DFT results

Crystal, System, Theory, Remark, ¹⁷O isotropic hyperfine coupling constant [MHz], b(¹⁷O) in A∥ = a + 2b [MHz], ¹⁷O quadrupole coupling constant [MHz], EFG asymmetry (Vxx − Vyy)/Vzz, Site spin magnetisation (Voronoi-cell integration) [electrons], s-orbital spin population in the atom's PAW sphere [electrons]
ferroelectric orthorhombic HfO2, "V_{Hf}, charge -3, spin 1/2, about C1 symmetry, nucleus: O with 2 Hf at 2.11 to 2.12 Å and 1 O at 2.20 Å, with the most spin", DFT-HSE06, this charge is never the stable one; the electron may be partly the host's own, -46.4, -123, -13.4, 0.30, 0.807, 0.012